Simulation summary

We ran r2SCAN+U on CrYSbO6 (P-31c) and found that its density is 5.42 g/cc and its energy relative to competing phases is 51 meV per atom.
When BiFeZr (F-43m) is calculated with GGA-PBEsol, the mean atomic volume is 19.9 Å3/atom.
When Ru4Fe3Cs3O16 (P-43m) is calculated with r2SCAN+U, the energy gain of the lowest magnetic state found (collinear or noncollinear) over the trial's own order is 0.0 meV per magnetic atom, the noncollinear stabilization energy with the crystal structure held fixed is 0.0 meV per magnetic atom, the energy lowering from the most stable collinear to a non-collinear spin structure is 0.0 meV per magnetic atom, the energy gain of noncoplanar order over the lowest coplanar or collinear state is 0.0 meV per magnetic atom, the ΔE = E(FM) − E(lowest order, noncollinear included) is 294 meV per magnetic atom and the magnetization allowing for noncollinear spins is 0.07 T.
When AlHfMg (Pmmn) is calculated with r²SCAN, the formation energy from the elements is -0.28 eV per atom.